DFT results

Q: What does DFT (r2SCAN) give for PbMn₄Sc₄Si₃ (#107)?
A: The mean atomic volume is 18 Å³/atom.

Q: What does optB88-vdW give for Pd₃La₂MgAs₄ (#115)?
A: The density of states within about 0.4 eV of the Fermi energy is 0.344 states/eV per atom.

Q: What does TASK give for a neutral arsenic-site vacancy (site 2 of 5) in Al₅InAs₅Sb (#8) (36-atom simulation cell)?
A: The calculated ε(lowest unoccupied) − ε(highest occupied) is 0.000 eV.

Q: What does DFT (r2SCAN) give for InAlGa₂Cu₄Co₄Ti₄ (#121)?
A: The E_form is -0.3 eV per atom.